{"compound": "hexagonal LaAl₃C₃", "space_group": "P6₃/mmc, No. 194", "method": "r2SCAN", "bulk modulus K [GPa]": 151}
{"compound": "ZnBeSe2", "space_group": "I-42d", "method": "r²SCAN+rVV10", "bulk modulus K [GPa]": 74}
{"compound": "orthorhombic Sc₃BiAs", "space_group": "Pnma, No. 62", "method": "r2SCAN", "bulk modulus K [GPa]": 74}
{"compound": "Nb4P2S21", "space_group": "C2", "method": "r²SCAN+rVV10", "bulk modulus K [GPa]": 20}
{"compound": "monoclinic K₂BaV₂(PO₄)₄", "space_group": "C2/m, No. 12", "method": "r²SCAN+U", "bulk modulus K [GPa]": 55}
{"compound": "monoclinic Sc₂Nb₃Si₄", "space_group": "P2₁/c, No. 14", "method": "r2SCAN", "bulk modulus K [GPa]": 156}
{"compound": "hexagonal ordered PtSn₀.₅Ge₀.₅", "space_group": "P6̄m2, No. 187", "method": "r2SCAN", "bulk modulus K [GPa]": 152}
{"compound": "Zr3O3N2", "space_group": "C2/c", "method": "r2SCAN", "bulk modulus K [GPa]": 75}